DFT results

1. aqueous [Zr(C2H3O2)(OH)3(H2O)2], distorted octahedral, singlet, ligand bound by 1 carboxyl O; ligand, in any protonation state: acetate: B3LYP-D4/C-PCM with no outer waters bond distance between the zirconium centre and the carboxyl O donor atom 2.159 Å, length of the shortest Zr–OH bond 1.999 Å, largest Zr–O(hydroxido) bond distance 2.005 Å, length of the shortest Zr–OH₂ bond 2.307 Å, longest Zr–O(aqua) distance 2.363 Å